Simulation summary

## non-crystalline SiO₂ with 4.1 surface OH groups per square nanometer, reaction O-H* + Mo(NtBu)2(NMe2)2 → O-Mo(NtBu)2(NMe2)* + HNMe2 (Mo(NtBu)2(NMe2)2 = bis(tert-butylimido)bis(dimethylamido)molybdenum), surface cell area 1.45 nm², p = 10 Pa
transition-state theory on r2SCAN+rVV10 results
remark: this method missed its lab check on sticking probabilities; an upper limit; no saddle was found; one patch of a glass that a learned potential made; the slab has a lower form
lg(r_net / s⁻¹) per site, competing pathways excluded, T = 150 °C: 4.2
lg(r_net / s⁻¹) per site, competing pathways excluded, T = 250 °C: 4.1
lg(r_net / s⁻¹) per site, competing pathways excluded, T = 350 °C: 4.1
lg(r_net / s⁻¹) per site, competing pathways excluded, T = 450 °C: 4.0

## bare Mo(110) surface, reaction Mo(NMe2)4 → Mo(NMe2)3* + NMe2* (Mo(NMe2)4 = tetrakis(dimethylamido)molybdenum) at a full inhibitor layer of acetic acid (bound by AcOH → C2H3O* + O* + ½ H2; 3.9 per nm²), surface cell area 1.54 nm², p = 10 Pa
transition-state theory on rev-vdW-DF2//r2SCAN+rVV10 results
remark: not checked against measurements; from a constrained structure, not a true saddle; the adsorbed precursor is ionized, so this holds only at about one per cell; the inhibitors move aside, over an unknown barrier; the product can fall back, so it assumes a further step that takes 1 s; the top may be a constrained point on the way into the layer; with estimated vibrations
lg(r_net / s⁻¹) per site, competing pathways excluded, T = 150 °C: -15.7
lg(r_net / s⁻¹) per site, competing pathways excluded, T = 250 °C: -16.1
lg(r_net / s⁻¹) per site, competing pathways excluded, T = 350 °C: -16.2

## non-crystalline HfO₂ with 6.7 surface OH groups per square nanometer, reaction O-H* + HfCp(NMe2)3 → O-Hf(C5H5)(NMe2)2* + HNMe2 (HfCp(NMe2)3 = (cyclopentadienyl)tris(dimethylamido)hafnium) at a full inhibitor layer of butyltrihydroxysilane (bound by Si(nBu)(OH)3 + OH* → SiC4H11O3* + H2O; 4.2 per nm²), surface cell area 1.19 nm², p = 10 Pa
transition-state theory on optB88-vdW//r2SCAN+rVV10 results
remark: not checked against measurements; from a constrained structure, not a true saddle; one patch of a glass that a learned potential made; the final products' energy is unknown; the reference layer relaxed to a lower form; with estimated vibrations
lg(r_net / s⁻¹) per site, competing pathways excluded, T = 150 °C: -81.7
lg(r_net / s⁻¹) per site, competing pathways excluded, T = 250 °C: -67.4
lg(r_net / s⁻¹) per site, competing pathways excluded, T = 350 °C: -57.8

## amorphous Si₃N₄ surface with 4.3 NH₂ nm⁻² and 4.3 NH nm⁻², reaction Mo(CO)6 → MoC6O6(NH2)* (in which the surface's Si-N bond parts, with what it took from the surface in brackets) at a full inhibitor layer of 1,2,4-triazole (bound by triazole + NH2* → C2H2N3* + NH3; 3.4 per nm²), less one molecule per cell,, surface cell area 1.16 nm², p = 10 Pa
transition-state theory on HSE06-D3(BJ)//r2SCAN+rVV10 results
remark: not checked against measurements; its edge-sharing tetrahedra may be unusually reactive; one patch of a glass that a learned potential made; the slab has a lower form; with estimated vibrations
lg(r_net / s⁻¹) per site, competing pathways excluded, T = 150 °C: -17.2
lg(r_net / s⁻¹) per site, competing pathways excluded, T = 250 °C: -14.0
lg(r_net / s⁻¹) per site, competing pathways excluded, T = 350 °C: -11.8

## amorphous TiO2 with 4.1 OH per nm², reaction MoCl5 → MoCl4* + Cl* at a full inhibitor layer of 3-hexyne (bound by hexyne + H* → C6H11*; 2.7 per nm²), 1.46 nm² cell, gas at 10 Pa
transition-state theory on r2SCAN+rVV10 results
remark: not checked against measurements; from a constrained structure, not a true saddle; one patch of a glass that a learned potential made; the product can fall back, so it assumes a further step that takes 1 s; with estimated vibrations
lg(r_net / s⁻¹) per site, competing pathways excluded, T = 250 °C: -7.8
lg(r_net / s⁻¹) per site, competing pathways excluded, T = 400 °C: -9.2
lg(r_net / s⁻¹) per site, competing pathways excluded, T = 550 °C: -10.0

## hydroxylated ZrO₂(-111) in the monoclinic phase, with 4.5 bridging OH/nm², reaction O-H* + HfCp(OMe)3 → O-Hf(C5H5)(OMe)2* + MeOH (HfCp(OMe)3 = (cyclopentadienyl)trimethoxohafnium), surface cell area 1.33 nm², p = 10 Pa
transition-state theory on optB88-vdW//r2SCAN+rVV10 results
remark: r2SCAN+rVV10 missed its lab check on sticking probabilities; a lower path may exist; includes a rearrangement of the surface; with estimated vibrations
lg(r_net / s⁻¹) per site, competing pathways excluded, T = 150 °C: -0.2
lg(r_net / s⁻¹) per site, competing pathways excluded, T = 250 °C: 2.1
lg(r_net / s⁻¹) per site, competing pathways excluded, T = 350 °C: 3.5
lg(r_net / s⁻¹) per site, competing pathways excluded, T = 450 °C: 3.9

## bare Cu(111), reaction Ru(EtCp)2 → C14H17Ru* + H* (by C-H scission; Ru(EtCp)2 = bis(ethylcyclopentadienyl)ruthenium) at a full inhibitor layer of 2,2,6,6-tetramethyl-3,5-heptanedione (enol) (bound by Hthd → C11H19O2* + ½ H2; 1.3 per nm²), less one molecule per cell,, 1.48 nm² cell, gas at 10 Pa
transition-state theory on rev-vdW-DF2//r2SCAN+rVV10 results
remark: not checked against measurements; an unconfirmed saddle; assumes that the H is carried off; no path to this product was searched; the inhibitors move aside, over an unknown barrier; with estimated vibrations
lg(r_net / s⁻¹) per site, competing pathways excluded, T = 150 °C: -7.1
lg(r_net / s⁻¹) per site, competing pathways excluded, T = 250 °C: -5.8
lg(r_net / s⁻¹) per site, competing pathways excluded, T = 350 °C: -5.0

## bare W(110) surface, reaction [S]* + Hf(NO3)4 → NO3* + [S]Hf(NO3)3* at a full inhibitor layer of butanethiol (bound by BuSH → C4H9* + S* + ½ H2; 2.7 per nm²), less one molecule per cell,, surface cell area 1.48 nm², p = 10 Pa
transition-state theory on optB88-vdW//r2SCAN+rVV10 results
remark: not checked against measurements; an upper limit; other bonds change too; with estimated vibrations
lg(r_net / s⁻¹) per site, competing pathways excluded, T = 150 °C: 4.1
lg(r_net / s⁻¹) per site, competing pathways excluded, T = 250 °C: 4.0
lg(r_net / s⁻¹) per site, competing pathways excluded, T = 350 °C: 4.0

## bare Ru(0001), reaction [C2H3O2]* + MoO2Cl2 → Cl* + [C2H3O2]MoO2Cl* at a full inhibitor layer of acetic acid (bound by AcOH → C2H3O2* + ½ H2; 7.6 per nm²), less one molecule per cell,, 1.57 nm² cell, gas at 10 Pa
transition-state theory on optB88-vdW//r2SCAN+rVV10 results
remark: not checked against measurements; from a constrained structure, not a true saddle; the adsorbed precursor is ionized, so this holds only at about one per cell; the product can fall back, so it assumes a further step that takes 1 s; the top may be a constrained point on the way into the layer; with estimated vibrations
lg(r_net / s⁻¹) per site, competing pathways excluded, T = 250 °C: -6.5
lg(r_net / s⁻¹) per site, competing pathways excluded, T = 400 °C: -8.1
lg(r_net / s⁻¹) per site, competing pathways excluded, T = 550 °C: -9.0

## clean TiN (100) facet, reaction [C6H5S]* + Ru(EtCp)2 → EtCp* + [C6H5S]Ru(EtCp) (Ru(EtCp)2 = bis(ethylcyclopentadienyl)ruthenium) at a full inhibitor layer of benzenethiol (bound by PhSH → C6H5S* + ½ H2; 2.8 per nm²), surface cell area 1.78 nm², p = 10 Pa
transition-state theory on optB88-vdW//r2SCAN+rVV10 results
remark: not checked against measurements; from a constrained structure, not a true saddle; the constraint may raise the top; the products lie above the transition state; with estimated vibrations
lg(r_net / s⁻¹) per site, competing pathways excluded, T = 150 °C: -27.3
lg(r_net / s⁻¹) per site, competing pathways excluded, T = 250 °C: -21.5
lg(r_net / s⁻¹) per site, competing pathways excluded, T = 350 °C: -17.6

## amorphous Al2O3 with 7.2 OH per nm², reaction O-H* + SiMe2(tBu)(NMe2) → O-SiMe2(tBu)* + HNMe2 (SiMe2(tBu)(NMe2) = (tert-butyl)(dimethylamino)dimethylsilane), 1.11 nm² cell, gas at 10 Pa
transition-state theory on rev-vdW-DF2//r2SCAN+rVV10 results
remark: this method missed its lab check on sticking probabilities; one patch of a glass that a learned potential made; the saddle may be that of another motion; the slab has a lower form
lg(r_net / s⁻¹) per site, competing pathways excluded, T = 150 °C: -8.6
lg(r_net / s⁻¹) per site, competing pathways excluded, T = 250 °C: -7.7
lg(r_net / s⁻¹) per site, competing pathways excluded, T = 350 °C: -7.1
lg(r_net / s⁻¹) per site, competing pathways excluded, T = 450 °C: -6.7

## Si0.5Ge0.5(100), with OH on each dimer's Si and H on its Ge, on alternate sides of the row, reaction Ge-H* + SiMe3(NMe2) → Ge-SiMe3* + HNMe2 (SiMe3(NMe2) = (dimethylamino)trimethylsilane), surface cell area 1.22 nm², p = 10 Pa
transition-state theory on rev-vdW-DF2//r2SCAN+rVV10 results
remark: this method missed its lab check on sticking probabilities; one random arrangement of the alloy; with estimated vibrations
lg(r_net / s⁻¹) per site, competing pathways excluded, T = 150 °C: -7.8
lg(r_net / s⁻¹) per site, competing pathways excluded, T = 250 °C: -6.7
lg(r_net / s⁻¹) per site, competing pathways excluded, T = 350 °C: -6.0
lg(r_net / s⁻¹) per site, competing pathways excluded, T = 450 °C: -5.5

## Cu₂O(100) slab with 5.6 bridge-bonded OH per nm² (native Cu oxide model), reaction O-H* + Ru(cymene)(chd) → O-Ru(chd)(cymene·H)* (Ru(cymene)(chd) = (1,3-cyclohexadiene)(p-cymene)ruthenium), surface cell area 1.43 nm², p = 10 Pa
transition-state theory on HSE06-D3(BJ)//r2SCAN+rVV10 results
remark: r2SCAN+rVV10 missed its lab check on sticking probabilities; a lower path may exist; crowded by its periodic images; the product can fall back, so it assumes a further step that takes 1 s; with estimated vibrations
lg(r_net / s⁻¹) per site, competing pathways excluded, T = 150 °C: -22.5
lg(r_net / s⁻¹) per site, competing pathways excluded, T = 250 °C: -19.9
lg(r_net / s⁻¹) per site, competing pathways excluded, T = 350 °C: -19.3
lg(r_net / s⁻¹) per site, competing pathways excluded, T = 450 °C: -18.9

## Si(100)-(2×1) with two H per dimer, one on each dimer atom, reaction [C4H9O3P]H* + MoCl5 → [C4H9O3P]MoCl4* + HCl at a full inhibitor layer of butylphosphonic acid (bound by BuPO3H2 + H* → PC4H10O3* + H2; 5.1 per nm²), less one molecule per cell,, surface cell area 1.18 nm², p = 10 Pa
transition-state theory on rev-vdW-DF2//r2SCAN+rVV10 results
remark: not checked against measurements; from a constrained structure, not a true saddle; the true top may be higher; with estimated vibrations
lg(r_net / s⁻¹) per site, competing pathways excluded, T = 250 °C: -3.1
lg(r_net / s⁻¹) per site, competing pathways excluded, T = 400 °C: -2.4
lg(r_net / s⁻¹) per site, competing pathways excluded, T = 550 °C: -1.9

## amorphous Ta2O5 with 4.7 OH per nm², reaction O-H* + Hf(NMe2)4 → O-Hf(NMe2)3* + HNMe2 (Hf(NMe2)4 = tetrakis(dimethylamido)hafnium) at a full inhibitor layer of (dimethylamino)trimethylsilane (bound by SiMe3(NMe2) + H* → SiC3H9* + C2H7N; 3.9 per nm²), less one molecule per cell,, 1.27 nm² cell, gas at 10 Pa
transition-state theory on optB88-vdW//r2SCAN+rVV10 results
remark: not checked against measurements; an unconfirmed saddle; one patch of a glass that a learned potential made; the slab has a lower form; with estimated vibrations
lg(r_net / s⁻¹) per site, competing pathways excluded, T = 150 °C: 0.7
lg(r_net / s⁻¹) per site, competing pathways excluded, T = 250 °C: -0.5
lg(r_net / s⁻¹) per site, competing pathways excluded, T = 350 °C: -1.3

## amorphous WO₃ with 4.1 OH/nm² (model of the native oxide on W), reaction O-H* + Ru(EtCp)(NC4H4) → O-Ru(EtCp)* + pyrrole (Ru(EtCp)(NC4H4) = (ethylcyclopentadienyl)(pyrrolyl)ruthenium), surface cell area 1.46 nm², p = 10 Pa
transition-state theory on rev-vdW-DF2//r2SCAN+rVV10 results
remark: this method missed its lab check on sticking probabilities; one patch of a glass that a learned potential made
lg(r_net / s⁻¹) per site, competing pathways excluded, T = 150 °C: 4.2
lg(r_net / s⁻¹) per site, competing pathways excluded, T = 250 °C: 4.1
lg(r_net / s⁻¹) per site, competing pathways excluded, T = 350 °C: 3.9
lg(r_net / s⁻¹) per site, competing pathways excluded, T = 450 °C: 3.4